DFT results

Calculations on the gas-phase reaction SbMe2(NHtBu) → SbMe2 + NHtBu with CCSD(T)//PBE0-D3(BJ) (remark: not checked against measurements) yield a bond dissociation energy at 298 K (as an enthalpy) of 253.7 kJ/mol.
With ωB97M-V//PBE0-D3(BJ), we obtain for the gas-phase reaction MoCl5(PH3) → MoCl5 + PH3 (remark: this method missed its lab check) a bond dissociation energy at 298 K (as an enthalpy) of 59.6 kJ/mol, a ΔG (298 K, 1 bar) of 21 kJ/mol, a ΔG (500 K, 1 bar) of -7 kJ/mol and a ΔG (700 K, 1 bar) of -34 kJ/mol.
Calculations on the gas-phase reaction ZrCp2(NEt2)2 → ZrCp2(NEt2) + NEt2 with r2SCAN-D4//PBE0-D3(BJ) (remark: not checked against measurements) yield a bond dissociation energy at 298 K (as an enthalpy) of 255.7 kJ/mol.
With ωB97M(2)//PBE0-D3(BJ), we obtain for the gas-phase reaction CH3I → CH2I + H a bond dissociation energy at 298 K (as an enthalpy) of 424.1 kJ/mol.
With CCSD(T)//PBE0-D3(BJ), we obtain for the gas-phase reaction AlCl2Br → AlCl2 + Br (remark: not checked against measurements) a bond dissociation energy at 298 K (as an enthalpy) of 413.9 kJ/mol.
Calculations on the gas-phase reaction Rh(tfac)3 → Rh(tfac)2 + tfac (tfac: trifluoroacetylacetonato) with PBE0-D3(BJ) (remark: not checked against measurements) yield a bond dissociation energy at 298 K (as an enthalpy) of 285.0 kJ/mol and an entropy of reaction at 298 K and 1 bar of 238 J/(mol K).
Calculations on the gas-phase reaction SnCl2(thf) → SnCl2 + THF (thf: tetrahydrofuran) with CCSD(T)//PBE0-D3(BJ) (remark: not checked against measurements) yield a bond dissociation energy at 298 K (as an enthalpy) of 84.7 kJ/mol.
With r2SCAN-D4//PBE0-D3(BJ), we obtain for the gas-phase reaction YCp2(OH) → YCp2 + OH (remark: not checked against measurements) a bond dissociation energy at 298 K (as an enthalpy) of 517.2 kJ/mol.